Computed values

PBEsol gives H atoms randomly occupying interstitial sites in AlIr [Pm3̄m] (concentration of 11.8 per 100 host sites) (remark: a cell changed shape, which a film might not allow; not fully relaxed) a smallest nearest-neighbour separation between hydrogen atoms of 1.66 Å, a smallest separation between any hydrogen atom and its nearest aluminum neighbour of 1.85 Å, a smallest separation between any hydrogen atom and its nearest iridium neighbour of 1.62 Å, a smallest nearest-neighbour separation between aluminum atoms of 2.67 Å, a smallest separation between any aluminum atom and its nearest iridium neighbour of 2.39 Å and a smallest nearest-neighbour separation between iridium atoms of 2.72 Å.
PBEsol predicts that H atoms randomly occupying interstitial sites in NiSi [Pnma] (concentration of 12.0 per 100 host sites) has a smallest nearest-neighbour separation between hydrogen atoms of 2.95 Å, a smallest separation between any hydrogen atom and its nearest nickel neighbour of 1.65 Å, a smallest separation between any hydrogen atom and its nearest silicon neighbour of 1.92 Å, a smallest nearest-neighbour separation between nickel atoms of 2.61 Å, a smallest separation between any nickel atom and its nearest silicon neighbour of 2.23 Å and a smallest nearest-neighbour separation between silicon atoms of 2.52 Å.